With r²SCAN+rVV10, we obtain for a Hf atom (in C8H21HfN2O2; bonded to O and 2 N, and to 2 O of the surface) of the adsorbed product of the step O-Hf(NEtMe)3* + glycol → O-Hf(NEtMe)2(OCH2CH2OH)* + HNEtMe (earlier: Hf(NEtMe)4 binds at O-H and loses NEtMe as HNEtMe) on α-cristobalite SiO2(101) with 4.9 single silanols per nm² (coverage 0.61 per nm²) (remark: the product may have lower forms) a r(Hf-O) of 1.94 Å, a minimum bond distance r_min(Hf–N) of 2.01 Å, a max. Hf-N bond distance of 2.11 Å, a closest Hf–O contact distance to the surface of 2.00 Å, a largest Hf(adsorbate)–O(surface) bond distance of 2.43 Å and a z coordinate relative to the highest non-hydrogen atom of the slab without adsorbate of 1.4 Å.
Calculations on a Hf atom (in C13H17HfO; bonded to O and 10 C, and to 2 Ru of the surface) of reacted Hf(MeCp)2Me(OMe) (split into C13H17HfO (on Ru) and CH3 (on Ru)) on adsorbate-free Ru(0001) (areal coverage of 0.63 per square nanometer) with r²SCAN+rVV10 (remark: other products may be lower) yield a r(Hf-O) of 2.03 Å, a minimum bond distance r_min(Hf–C) of 2.46 Å, a max. Hf-C bond distance of 2.72 Å, a closest Hf–Ru contact distance to the surface of 2.68 Å, a largest Hf(adsorbate)–Ru(surface) bond distance of 3.24 Å and a z coordinate relative to the highest non-hydrogen atom of the slab without adsorbate of 2.6 Å.
Calculations on a Hf atom (in ClHHfO; bonded to O and Cl, and to 2 O of the surface) of the adsorbed product of the step (O)2HfCl2* + H2O → (O)2HfCl(OH)* + HCl (earlier: HfCl4 binds at O-H and loses Cl as HCl, then the grafted group loses Cl as HCl to another O-H) on hydroxylated (-111) face of monoclinic-phase HfO2 bearing 2.3 terminal and 2.3 bridging OH groups per square nanometer (areal coverage of 0.76 per square nanometer) with r²SCAN+rVV10 (remark: the product may have lower forms) yield a r(Hf-O) of 2.02 Å, a r(Hf-Cl) of 2.36 Å, a closest Hf–O contact distance to the surface of 1.88 Å, a largest Hf(adsorbate)–O(surface) bond distance of 1.91 Å and a z coordinate relative to the highest non-hydrogen atom of the slab without adsorbate of 0.8 Å.